Q: What does LAK on r²SCAN geometries give for an In atom (bonded to 5 O; 3.51 Å from the defect) at interstitial H (charge -1; as a hydroxyl; nearest metals In at 2.6 Å, Zn at 2.7 Å, In at 2.7 Å, Ga at 3.0 Å and Ga at 3.1 Å) in low-density a-InGaZnO4 (ρ = 4.75 g/cm³) (remark: such values missed their lab check, which had only other elements; a learned potential made the glass; metals trap two of the electrons, and in HSE06 such forms are almost never as stable as charge +1)?
A: The ¹¹⁵In C_Q is 93 MHz.

Q: What does LAK on r²SCAN geometries give for an In atom (bonded to 4 O and 1 H; to 5 O without the defect; 2.05 Å from the defect) at an O vacancy holding two H (charge +2; as one H on metal and a hydroxyl; the missing O was bonded to 3 In and 1 Zn; nearest metals Zn at 1.9 Å, In at 2.0 Å, In at 2.3 Å, In at 2.9 Å and Zn at 3.7 Å) in amorphous InGaZnO_x (In/Ga/Zn molar ratio 1/1/2) (remark: such values missed their lab check, which had only other elements; a learned potential made the glass)?
A: The ¹¹⁵In C_Q is 224 MHz.

Task: estimate the HSE06 on r²SCAN geometries result for an In atom (bonded to 6 O at 2.10 to 2.35 Å) (the higher in coupling of 2 such) in amorphous InGaZnO_x (In/Ga/Zn molar ratio 5/1/6) (quenched structure 2, no defects) (remark: such values missed their lab check, which had only other elements; a learned potential made the glass).
Answer: ¹¹⁵In C_Q 274 MHz

Task: estimate the LAK on r²SCAN geometries result for an In atom (bonded to 5 O at 2.04 to 2.19 Å) in amorphous In-Ga-Zn oxide (In:Ga:Zn = 1:1:4) (defect-free, quenched sample 3) (remark: such values missed their lab check, which had only other elements; a learned potential made the glass).
Answer: ¹¹⁵In C_Q 253 MHz

Task: estimate the HSE06 on r²SCAN geometries result for an In atom (bonded to 6 O; 2.21 Å from the defect) at an O vacancy (charge +2; the missing O was bonded to 4 In; nearest metals In at 2.1 Å, In at 2.2 Å, In at 2.3 Å, In at 2.3 Å and In at 3.4 Å) in amorphous indium zinc oxide with an atomic In:Zn ratio of 5:1 (remark: such values missed their lab check, which had only other elements; a learned potential made the glass; includes a lasting rearrangement of the glass).
Answer: ¹¹⁵In C_Q 181 MHz

Task: estimate the LAK on r²SCAN geometries result for an In atom (bonded to 5 O; 2.89 Å from the defect) at an O vacancy (charge 0; the missing O was bonded to 3 In and 1 Ga; nearest metals Ga at 1.4 Å, In at 1.8 Å, In at 2.3 Å, In at 2.9 Å and Ga at 3.7 Å) in amorphous InGaZnO_x (In/Ga/Zn molar ratio 3/2/1) (remark: such values missed their lab check, which had only other elements; a learned potential made the glass; the structure isn't a minimum in HSE06).
Answer: ¹¹⁵In C_Q 127 MHz

Q: What does LAK on r²SCAN geometries give for an In atom (bonded to 6 O; 3.44 Å from the defect) at interstitial H (charge -1; as a hydroxyl; nearest metals Zn at 2.3 Å, Ga at 2.5 Å, In at 2.5 Å, Zn at 2.7 Å and Ga at 2.8 Å) in amorphous InGaZnO_x (In/Ga/Zn molar ratio 4/1/1) (remark: such values missed their lab check, which had only other elements; a learned potential made the glass; it may ionize in a larger cell; metals trap two of the electrons, and in HSE06 such forms are almost never as stable as charge +1; the sign means little, as η is near 1)?
A: The ¹¹⁵In C_Q is -210 MHz.

Task: estimate the HSE06 on r²SCAN geometries result for an In atom (bonded to 6 O at 2.12 to 2.26 Å) in amorphous InGaZnO_x (In/Ga/Zn molar ratio 10/1/1) (quenched structure 4, no defects) (remark: such values missed their lab check, which had only other elements; a learned potential made the glass).
Answer: ¹¹⁵In C_Q -117 MHz

Task: estimate the HSE06 on r²SCAN geometries result for an In atom (bonded to 6 O; 3.94 Å from the defect) at interstitial H (charge -1; as a hydroxyl; nearest metals Ga at 2.4 Å, Zn at 2.7 Å, Ga at 2.8 Å, Zn at 2.8 Å and Zn at 3.0 Å) in amorphous InGaZnO_x (In/Ga/Zn molar ratio 3/1/1) (remark: such values missed their lab check, which had only other elements; a learned potential made the glass; it may ionize in a larger cell; metals trap two of the electrons, and in HSE06 such forms are almost never as stable as charge +1; includes a lasting rearrangement of the glass).
Answer: ¹¹⁵In C_Q 128 MHz

Task: estimate the LAK on r²SCAN geometries result for an In atom (bonded to 5 O at 2.08 to 2.19 Å) (the lower in coupling of 2 such) in amorphous InGaZnO_x (In/Ga/Zn molar ratio 2/1/1) (quenched structure 1, no defects) (remark: such values missed their lab check, which had only other elements; a learned potential made the glass).
Answer: ¹¹⁵In C_Q -206 MHz

Q: What does HSE06 on r²SCAN geometries give for an In atom (bonded to 5 O; to 4 O without the defect; 3.60 Å from the defect) at an O vacancy (charge +2; the missing O was bonded to 4 In; nearest metals In at 2.2 Å, In at 2.3 Å, In at 2.3 Å, In at 2.7 Å and In at 3.6 Å) in In2O3 in the amorphous phase (remark: such values missed their lab check, which had only other elements; a learned potential made the glass; includes a lasting rearrangement of the glass)?
A: The ¹¹⁵In C_Q is -215 MHz.

Task: estimate the HSE06 on r²SCAN geometries result for an In atom (bonded to 6 O at 2.02 to 2.41 Å) in amorphous indium zinc oxide with an atomic In:Zn ratio of 1:1 (quenched structure 4, no defects) (remark: such values missed their lab check, which had only other elements; a learned potential made the glass).
Answer: ¹¹⁵In C_Q -357 MHz

Q: What does HSE06 on r²SCAN geometries give for an In atom (bonded to 6 O at 2.13 to 2.27 Å) in amorphous InGaZnO_x (In/Ga/Zn molar ratio 3/1/2) (quenched structure 5, no defects) (remark: such values missed their lab check, which had only other elements; a learned potential made the glass)?
A: The ¹¹⁵In C_Q is -111 MHz.

Task: estimate the r2SCAN meta-GGA result for an In atom (bonded to 6 O at 2.11 to 2.28 Å) in amorphous In-Ga-Zn oxide (In:Ga:Zn = 2:2:1) (defect-free, quenched sample 3) (remark: such values missed their lab check, which had only other elements; a learned potential made the glass).
Answer: ¹¹⁵In C_Q 107 MHz and EFG asymmetry parameter η 0.18

Q: What does r2SCAN meta-GGA give for an In atom (with a share of the trapped electrons; neighbours O at 2.15, 2.29 and 2.39 Å; nearest metal Zn at 2.67 Å; 1.36 Å from the defect) at an O vacancy (charge 0; the missing O was bonded to 1 In, 1 Ga and 1 Zn; nearest metals In at 1.4 Å, Zn at 1.9 Å, Zn at 2.7 Å, Ga at 3.1 Å and In at 3.4 Å) in amorphous In-Ga-Zn oxide (In:Ga:Zn = 4:2:3) (remark: such values missed their lab check, which had only other elements; a learned potential made the glass)?
A: The ¹¹⁵In C_Q is -453 MHz and the EFG asymmetry parameter η is 0.13.

Q: What does r2SCAN meta-GGA give for an In atom (bonded to 6 O; to 7 O without the defect; 2.64 Å from the defect) at an O vacancy (charge 0; the missing O was bonded to 4 In; nearest metals In at 1.9 Å, In at 2.1 Å, In at 2.2 Å, In at 2.6 Å and In at 3.6 Å) in amorphous indium gallium oxide with an atomic In:Ga ratio of 2:1 (remark: such values missed their lab check, which had only other elements; a learned potential made the glass; it may ionize in a larger cell)?
A: The ¹¹⁵In C_Q is -229 MHz and the EFG asymmetry parameter η is 0.80.

Q: What does r2SCAN meta-GGA give for an In atom (bonded to 6 O at 2.12 to 2.25 Å) in amorphous InGaZnO_x (In/Ga/Zn molar ratio 1/3/2) (quenched structure 3, no defects) (remark: such values missed their lab check, which had only other elements; a learned potential made the glass)?
A: The ¹¹⁵In C_Q is 112 MHz and the EFG asymmetry parameter η is 0.50.

Task: estimate the HSE06 on r²SCAN geometries result for an In atom (bonded to 6 O; to 5 O without the defect; 3.92 Å from the defect) at interstitial H (charge -1; as H on metal; nearest metals Ga at 1.7 Å, Ga at 1.8 Å, Ga at 2.3 Å, Ga at 2.8 Å and In at 3.3 Å) in amorphous indium gallium oxide with an atomic In:Ga ratio of 1:5 (remark: such values missed their lab check, which had only other elements; a learned potential made the glass; usually not the lowest form at this charge).
Answer: ¹¹⁵In C_Q 322 MHz

Task: estimate the r2SCAN meta-GGA result for an In atom (bonded to 5 O; 3.47 Å from the defect) at an O vacancy (charge +2; the missing O was bonded to 1 In and 2 Ga; nearest metals Ga at 2.3 Å, Ga at 2.3 Å, Ga at 2.6 Å, Ga at 2.8 Å and In at 3.1 Å) in amorphous indium gallium oxide with an atomic In:Ga ratio of 1:1 (remark: such values missed their lab check, which had only other elements; a learned potential made the glass).
Answer: ¹¹⁵In C_Q 209 MHz and EFG asymmetry parameter η 0.40

Q: What does HSE06 on r²SCAN geometries give for an In atom (bonded to 6 O at 2.05 to 2.31 Å) in amorphous indium gallium oxide with an atomic In:Ga ratio of 3:1 (quenched structure 1, no defects) (remark: such values missed their lab check, which had only other elements; a learned potential made the glass)?
A: The ¹¹⁵In C_Q is -256 MHz.

Task: estimate the r2SCAN meta-GGA result for an In atom (bonded to 6 O; 3.81 Å from the defect) at an O vacancy (charge 0; the missing O was bonded to 3 In; nearest metals In at 1.7 Å, In at 1.8 Å, In at 2.8 Å, In at 3.3 Å and In at 3.7 Å) in amorphous indium zinc oxide with an atomic In:Zn ratio of 2:1 (remark: such values missed their lab check, which had only other elements; a learned potential made the glass).
Answer: ¹¹⁵In C_Q -300 MHz and EFG asymmetry parameter η 0.68

Q: What does HSE06 on r²SCAN geometries give for an In atom (bonded to 6 O; 3.55 Å from the defect) at an O vacancy (charge +2; the missing O was bonded to 2 In and 1 Ga; nearest metals In at 2.4 Å, Ga at 2.6 Å, Ga at 2.8 Å, In at 3.0 Å and Ga at 3.2 Å) in amorphous InGaZnO_x (In/Ga/Zn molar ratio 1/2/1) (remark: such values missed their lab check, which had only other elements; a learned potential made the glass)?
A: The ¹¹⁵In C_Q is -150 MHz.

Q: What does r²SCAN with semicore states give for an In atom (bonded to 5 O at 2.05 to 2.27 Å) in amorphous InGaZnO_x (In/Ga/Zn molar ratio 2/1/2) (quenched structure 4, no defects) (remark: such values missed their lab check, which had only other elements; a learned potential made the glass)?
A: The ¹¹⁵In C_Q is 279 MHz.